Simulation summary

[GFN1-xTB (tight binding)] h-BN in P63/mmc, -2.4% uniaxial strain along [11-20]: minimum optical phonon frequency ω_min at the Γ point (imaginary modes negative) = 17.33 cm⁻¹
[SevenNet-l3i5+D3(BJ) (machine-learned potential)] trigonal HfSSe in #156, +4.5% shear deformation between [1-100] and [0001]: minimum optical phonon frequency ω_min at the Γ point (imaginary modes negative) = 113.1 cm⁻¹
[GGA-PBEsol] monoclinic GaAl2AsSb2 in #8: minimum optical phonon frequency ω_min at the Γ point (imaginary modes negative) = 59.05 cm⁻¹
[SevenNet-0+D3(BJ) (machine-learned potential)] tetragonal K2HgF4 in #139: minimum optical phonon frequency ω_min at the Γ point (imaginary modes negative) = -63.00 cm⁻¹
[MACE-MPA-0 (machine-learned potential)] orthorhombic CuInSiO4 in #24 (remark: doubtful: it relaxed to a cell whose proportions differ from the given one's by over 8%): minimum optical phonon frequency ω_min at the Γ point (imaginary modes negative) = -72.69 cm⁻¹
[AM05] rhombohedral silicon carbide (SiC) in #166, +1.6% uniaxial deformation along [11-20]: minimum optical phonon frequency ω_min at the Γ point (imaginary modes negative) = 191.4 cm⁻¹
[SevenNet-0 (machine-learned potential)] tetragonal HfZr2SiO8 in #115: minimum optical phonon frequency ω_min at the Γ point (imaginary modes negative) = -252.8 cm⁻¹
[GGA-PBEsol] cubic perovskite lanthanum aluminate, +3.38% shear deformation between [001] and [110]: minimum optical phonon frequency ω_min at the Γ point (imaginary modes negative) = 131.6 cm⁻¹
[r²SCAN] CsCl-type TaMo, +1.5% (111) biaxial strain: minimum optical phonon frequency ω_min at the Γ point (imaginary modes negative) = 219.6 cm⁻¹
[r²SCAN] orthorhombic Na2PtO2 in #71: minimum optical phonon frequency ω_min at the Γ point (imaginary modes negative) = 138.5 cm⁻¹, mean high-frequency relative permittivity = 4.152, polarization-averaged long-wavelength refractive index = 2.038
[GGA-PBE] tantalum diselenide (TaSe2), two-dimensional crystal, lattice parameters set to TaS2 values: minimum optical phonon frequency ω_min at the Γ point (imaginary modes negative) = 133.8 cm⁻¹
[GGA-PBE] tetragonal MgIn in #123, -1% (110) biaxial strain: minimum optical phonon frequency ω_min at the Γ point (imaginary modes negative) = 123.4 cm⁻¹
[PET-OMat-S (machine-learned potential)] purple plague (AuAl2), +0.75% uniaxial deformation along [001]: minimum optical phonon frequency ω_min at the Γ point (imaginary modes negative) = 200.7 cm⁻¹
[GGA-PBE] tetragonal tin antimonide (SnSb) in #123, -0.75% uniaxial deformation along [110]: minimum optical phonon frequency ω_min at the Γ point (imaginary modes negative) = 20.84 cm⁻¹
[vdW-DF-cx] SnZnS2 in P4mm: minimum optical phonon frequency ω_min at the Γ point (imaginary modes negative) = -57.96 cm⁻¹
[PET-OMAD-S+D3(BJ) (machine-learned potential)] tetragonal niobium arsenide (NbAs) in #109: minimum optical phonon frequency ω_min at the Γ point (imaginary modes negative) = 146.4 cm⁻¹